Simulation summary

Formula	Symmetry	System	Functional	Result
monoclinic Zn₂AlIn₂MnS₈	C2/m	-	PBEsol	density of states within about 0.4 eV of the Fermi energy 0.204 states/eV per atom; spin polarization around the Fermi energy 28.72 %; maximum local spin moment 3.536 Bohr magnetons; formation energy referenced to the R3̄m phases of Zn₂In₃MnS₈ and Zn₂Al₃MnS₈ 12.21 meV/atom
rhombohedral Ru₂CoNi₂Al₃(112̄0)	R3m	film 4.1 angstroms in thickness	BLYP	density of states within about 0.2 eV of the Fermi energy 0.946 states/eV per atom; spin polarization around the Fermi energy -23.75 %; maximum local spin moment 1.736 Bohr magnetons